{"compound": "chalcopyrite AgInS₂", "system": "Co_In, on 1 of 8 sublattice sites", "method": "DFT-r2SCAN", "unit-cell parameter a [Å]": 5.859, "c lattice constant [Å]": 11.17, "average distance from the dopant site to its 4 nearest neighbors [Å]": 2.247, "lattice volume change on a per-atom basis [%]": -2.523}
{"compound": "BaCuO₂ (10-10)", "space_group": "P3₁21", "system": "6.5 Å thin film", "method": "DFT-r2SCAN", "surface energy γ [J/m2]": 0.7}
{"compound": "MgPb2I6", "space_group": "C2/m", "system": "sheet, 1 layer", "method": "HSE06+D3", "conduction band minimum below the vacuum level [eV]": 3.3}
{"compound": "Rh₂InP", "space_group": "Pmmn", "method": "DFT-HSE06", "D(E) averaged from about 0.4 eV below to about 0.4 eV above EF [states/eV per atom]": 0.258}
{"compound": "Ru2Co3", "system": "(001) film, about 13 Å thick ({110} on the underlying cubic axes), with Ir for the outermost Ru", "method": "DFT-r2SCAN", "magnetic moment [μB per atom]": 1.4}
{"compound": "alpha-TeO2", "space_group": "P41212", "system": "(101) surface, 4.1 Å film", "method": "DFT (LDA)", "conduction band minimum below the vacuum level [eV]": 3.9}
{"compound": "WCo3", "space_group": "Pmmn", "system": "(100) surface, 8.1 Å film", "method": "DFT-PBEsol", "E_vac − EF [eV]": 5.2}
{"compound": "L12 Fe₃Ga", "system": "Cu_Ga, on 1 of 8 sublattice sites", "method": "DFT-r2SCAN", "D(E) averaged from about 0.4 eV below to about 0.4 eV above EF [states/eV per atom]": 0.532, "spin polarisation near the Fermi level [%]": -54.82, "total magnetization of the cell [Bohr magnetons]": 59.46, "largest local magnetic moment (spin contribution) [Bohr magnetons]": 2.650}